{"compound": "Ba4Sn2TiNbO12", "space_group": "I4/mmm", "method": "DFT-r2SCAN", "remark": "doubtful: it includes the strain energy of another functional's geometry", "E_mix (ref. Ba2SnTiO6 and Ba2SnNbO6, both P4/mmm) [meV per atom]": -11.17}